DFT results

Q: What does at 0 K, r2SCAN+D4 give for orthorhombic Bi3LuO4Cl4 [Amm2]?
A: The highest clamped EO figure of merit n³r is 43.2 pm/V, the largest linear electro-optic coefficient at constant strain is 4.18 pm/V and the maximum clamped electro-optic figure of merit n³r/ε (ε along the field) is 2.49 pm/V.